(H3O)Ge2HBr2 [R3m] | r²SCAN+rVV10 | crystal density 3.35 g/cm^3 | cohesive energy 3.07 eV atom⁻¹
N2 Zr1 [I4/mcm] | r²SCAN+rVV10 | crystal density 6.61 g/cm^3 | energy above the convex hull of competing phases 422 meV/atom | cohesive energy 6.24 eV atom⁻¹ | DOS at E$_{F}$ 0.13 per eV per atom
Ge1 Li4 O6 Ti1 [Cm] | r2SCAN meta-GGA | crystal density 3.13 g/cm^3 | cohesive energy 5.12 eV atom⁻¹
Pt2 Sr1 Zn3 [P6/mmm] | r2SCAN meta-GGA | crystal density 10.17 g/cm^3 | cohesive energy 3.59 eV atom⁻¹ | DOS at E$_{F}$ 0.38 per eV per atom
KZn4Sb3O12 [R3] | r2SCAN meta-GGA | crystal density 5.69 g/cm^3 | energy above the convex hull of competing phases -17 meV/atom | cohesive energy 4.10 eV atom⁻¹
Bi1 Pd1 Te1 [P$\bar{3}$m1] | r²SCAN+rVV10 | crystal density 9.61 g/cm^3 | cohesive energy 3.44 eV atom⁻¹ | DOS at E$_{F}$ 0.416 per eV per atom; vs experiment: Bi1 Pd1 Te1 (michenerite, P213): density = 10 g/cm³ (calculated from X-ray cell)
Nb2 Pd2 Ta1 [I4/mmm] | r2SCAN meta-GGA | crystal density 11.48 g/cm^3 | energy above the convex hull of competing phases 24 meV/atom | cohesive energy 6.08 eV atom⁻¹ | DOS at E$_{F}$ 0.76 per eV per atom
NaScSi$_{2}$O$_{6}$ pyroxene | r2SCAN meta-GGA | crystal density 3.21 g/cm^3 | energy above the convex hull of competing phases -36 meV/atom | cohesive energy 6.31 eV atom⁻¹